* NiSb (Cmcm): DFT-PBE near-Fermi-level density of states (DOS, window half-width ≈ 0.4 eV) 0.520 states/eV per atom
* Cu6S5Se (P3m1): DFT (LDA) near-Fermi-level density of states (DOS, window half-width ≈ 0.4 eV) 0.724 states/eV per atom
* AlGa5NSb5 (Cm): DFT-PBE near-Fermi-level density of states (DOS, window half-width ≈ 0.4 eV) 0.196 states/eV per atom
* Ti5NbN6 (C2/m), -1.5% biaxial strain in the (001) plane: DFT-PBEsol near-Fermi-level density of states (DOS, window half-width ≈ 0.4 eV) 0.404 states/eV per atom, strain energy Es 8.781 meV atom⁻¹, half-trace of the in-plane stress tensor (compression negative) -10.04 GPa
* ReMo2WS8 (P-6m2), +2.4% biaxial strain in the (0001) plane: PBE+D3(BJ) near-Fermi-level density of states (DOS, window half-width ≈ 0.4 eV) 0.272 states/eV per atom, strain energy Es 12.24 meV atom⁻¹, half-trace of the in-plane stress tensor (compression negative) 4.542 GPa
* HfZr2SiS8 (Pmm2), on the lattice of HfZr2TiS8: DFT-PBE near-Fermi-level density of states (DOS, window half-width ≈ 0.4 eV) 0.333 states/eV per atom
* TaMo3S5Se3 (Pm), +1.5% uniaxial strain along [001], other dimensions held: DFT (r2SCAN) near-Fermi-level density of states (DOS, window half-width ≈ 0.4 eV) 0.217 states/eV per atom
* polydymite (Ni3S4), -2.4% biaxial strain in the (001) plane: WC near-Fermi-level density of states (DOS, window half-width ≈ 0.4 eV) 0.560 states/eV per atom
* Co5Rh2Ru2Ta3 (Pmm2), -3% biaxial strain in the (001) plane: r²SCAN+rVV10 near-Fermi-level density of states (DOS, window half-width ≈ 0.4 eV) 0.842 states/eV per atom
* Ir2FeMoB2 (Pmn21), -2% biaxial strain in the (010) plane: DFT-PBEsol near-Fermi-level density of states (DOS, window half-width ≈ 0.4 eV) 0.589 states/eV per atom, spin polarization near the Fermi level -0.47 %, largest atomic spin magnetic moment 2.063 μB, strain energy Es 10.61 meV atom⁻¹, half-trace of the in-plane stress tensor (compression negative) -7.483 GPa
* Mo3VC2 (Pc): DFT (LDA) near-Fermi-level density of states (DOS, window half-width ≈ 0.4 eV) 0.575 states/eV per atom
* Sn3CuAu2 (C2/m), +2% uniaxial strain along [010], other dimensions held: DFT-PBE near-Fermi-level density of states (DOS, window half-width ≈ 0.4 eV) 0.377 states/eV per atom, stress along the uniaxial loading direction (positive for tension) 1.775 GPa
* Nb3S4 (P63/m): DFT (r2SCAN) near-Fermi-level density of states (DOS, window half-width ≈ 0.4 eV) 0.433 states/eV per atom, arithmetic mean of the Voigt and Reuss shear moduli 54.64 GPa, VRH Young's modulus 137.1 GPa, stiffness matrix element C11 140.3 GPa, stiffness matrix element C12 44.14 GPa, stiffness matrix element C13 75.54 GPa
* SnZnCo2 (P4/mmm), spins ferromagnetic: DFT (LDA) near-Fermi-level density of states (DOS, window half-width ≈ 0.4 eV) 0.718 states/eV per atom, largest atomic spin magnetic moment 0.001 μB
* NbTa2C3 (Ima2), on the lattice of Ta2NbN3: DFT (LDA) near-Fermi-level density of states (DOS, window half-width ≈ 0.4 eV) 0.571 states/eV per atom
* LiInO (P-42m): DFT-PBEsol near-Fermi-level density of states (DOS, window half-width ≈ 0.4 eV) 0.270 states/eV per atom
* Mn5S8 (C2/m): TPSS near-Fermi-level density of states (DOS, window half-width ≈ 0.4 eV) 0.596 states/eV per atom, spin polarization near the Fermi level -0.62 %, largest atomic spin magnetic moment 2.248 μB
* VNb2N3 (P-6m2), +3.6% biaxial strain in the (0001) plane: optB88-vdW near-Fermi-level density of states (DOS, window half-width ≈ 0.4 eV) 0.270 states/eV per atom
* Co9NbTa2 (P-3m1), at 2.5 GPa: DFT (r2SCAN) near-Fermi-level density of states (DOS, window half-width ≈ 0.4 eV) 0.826 states/eV per atom
* NbMoN2 (P-3m1), P-3m1 order with 25% unlike pairs: rev-vdW-DF2 near-Fermi-level density of states (DOS, window half-width ≈ 0.4 eV) 0.406 states/eV per atom
* V3Ti2HfN6 (C2/m), +1% uniaxial strain along [001]: DFT (LDA) near-Fermi-level density of states (DOS, window half-width ≈ 0.4 eV) 0.570 states/eV per atom
* Mo6WC7 (Cm), +2% biaxial strain in the (100) plane: DFT-PBE near-Fermi-level density of states (DOS, window half-width ≈ 0.4 eV) 0.236 states/eV per atom, strain energy Es 18.33 meV atom⁻¹, half-trace of the in-plane stress tensor (compression negative) 13.56 GPa
* Co5CuS8 (F-43m), -0.5% biaxial strain in the (111) plane: DFT-PBEsol near-Fermi-level density of states (DOS, window half-width ≈ 0.4 eV) 0.552 states/eV per atom, strain energy Es 0.417 meV atom⁻¹, half-trace of the in-plane stress tensor (compression negative) -0.896 GPa
* GeGa2Sb2Te7 (P-3m1): DFT (LDA) (remark: doubtful) near-Fermi-level density of states (DOS, window half-width ≈ 0.4 eV) 0.308 states/eV per atom